Simulation summary

Compound & Case & Method & Remark & Result \\
\hline
(001) face of bare monoclinic ZrO₂ & ordered monolayer of the amine C8H19N (R-NH2 → RNH2*, R = octyl), 2.48 × 10¹⁴ molecules/cm², 2 per cell & optB88-vdW on rev-vdW-DF2 geometries & not checked against measurements; the surface may rebuild to a lower form; includes a rearrangement of the surface & reaction energy per molecule (from the uncoated surface and the gas, negative if favourable) -2.41 eV \\
clean hexagonal La₂O₃(0001) & ordered monolayer of the carboxylic acid C5H10O2 (R-COOH → RCOO* + H*, R = butyl, H* on a surface anion), 3.74 × 10¹⁴ molecules/cm², 2 per cell & r2SCAN+rVV10 on rev-vdW-DF2 geometries & not checked against measurements; includes a rearrangement of the surface & reaction energy per molecule (from the uncoated surface and the gas, negative if favourable) -2.42 eV \\
bare Cu(100) & ordered monolayer of the carboxylic acid C7HF5O2 (R-COOH → RCOO* + ½ H2, R = pentafluorophenyl), 3.94 molecules per nm², 2 per cell & optB88-vdW on rev-vdW-DF2 geometries & not checked against measurements & reaction energy per molecule (from the uncoated surface and the gas, negative if favourable) -1.70 eV \\
bare (111)-oriented silver surface & ordered monolayer of the alkyne C14H26 (R-C≡CH → RCC* + ½ H2, R = dodecyl), 5.56 × 10¹⁴ molecules/cm², 2 per cell & r2SCAN+rVV10 on rev-vdW-DF2 geometries & not checked against measurements & reaction energy per molecule (from the uncoated surface and the gas, negative if favourable) -1.17 eV; work function of the uncoated surface 4.53 eV \\
clean AlN(10-10) surface & ordered monolayer of the alcohol C18H38O (R-OH → RO* + H*, R = octadecyl, H* on a surface anion), 4.32 × 10¹⁴ molecules/cm², 2 per cell & optB88-vdW on rev-vdW-DF2 geometries & not checked against measurements & reaction energy per molecule (from the uncoated surface and the gas, negative if favourable) -5.29 eV \\
bare Pt(111) & ordered monolayer of the phosphonic acid C11H25O3P (R-PO(OH)2 → RPO3H* + ½ H2, R = undecyl), 4.28 molecules per nm², 2 per cell & optB88-vdW on rev-vdW-DF2 geometries & not checked against measurements & reaction energy per molecule (from the uncoated surface and the gas, negative if favourable) -2.10 eV \\
bare (110)-oriented tantalum surface & ordered monolayer of the phosphonic acid C4H11O3P (R-PO(OH)2 → RPO3* + H2, R = butyl), 4.35 × 10¹⁴ molecules/cm², 1 per cell & rev-vdW-DF2 & not checked against measurements & reaction energy per molecule (from the uncoated surface and the gas, negative if favourable) -4.08 eV; reaction energy per area (from the uncoated surface and the gas, negative if favourable) -17.7 eV/nm²; work function of the uncoated surface 5.03 eV \\
bare (111)-oriented rhodium surface & ordered monolayer of the amine C4H11N (R-NH2 → RNH2*, R = butyl), 4.02 × 10¹⁴ molecules/cm², 1 per cell & optB88-vdW on rev-vdW-DF2 geometries & not checked against measurements & reaction energy per molecule (from the uncoated surface and the gas, negative if favourable) -1.48 eV \\
hydroxylated monoclinic HfO₂(-111) with terminal and bridging OH densities of 2.3 and 2.3 nm⁻² respectively & ordered monolayer of the aminosilane C14H16F17NSi (O-H* + R-SiMe2(NMe2) → O-SiMe2R* + HNMe2, R = 1H,1H,2H,2H-perfluorodecyl), 2.29 × 10¹⁴ molecules/cm², 1 per cell & BEEF-vdW on rev-vdW-DF2 geometries & not checked against measurements & reaction energy per molecule (from the uncoated surface and the gas, negative if favourable) -1.61 eV \\
bare (0001)-oriented rhenium surface & ordered monolayer of the amine C12H27N (R-NH2 → RNH2*, R = dodecyl), 3.81 × 10¹⁴ molecules/cm², 1 per cell & rev-vdW-DF2 & not checked against measurements & reaction energy per molecule (from the uncoated surface and the gas, negative if favourable) -2.04 eV; reaction energy per area (from the uncoated surface and the gas, negative if favourable) -7.8 eV/nm²; work function of the uncoated surface 5.27 eV \\
clean NiAl(110) surface & ordered monolayer of the carboxylic acid C13H23F3O2 (R-COOH → RCOO* + ½ H2, R = 12,12,12-trifluorododecyl), 3.46 × 10¹⁴ molecules/cm², 2 per cell & r2SCAN+rVV10 on rev-vdW-DF2 geometries & not checked against measurements & reaction energy per molecule (from the uncoated surface and the gas, negative if favourable) -2.48 eV; work function of the uncoated surface 4.86 eV \\
Si(110):H (1 H per topmost Si) & ordered monolayer of the alkyne C14H26 (Si-H* + R-C≡CH → Si-CH=CHR*, R = dodecyl), 3.19 × 10¹⁴ molecules/cm², 2 per cell & rev-vdW-DF2 & not checked against measurements & reaction energy per molecule (from the uncoated surface and the gas, negative if favourable) -2.98 eV; reaction energy per area (from the uncoated surface and the gas, negative if favourable) -9.5 eV/nm² \\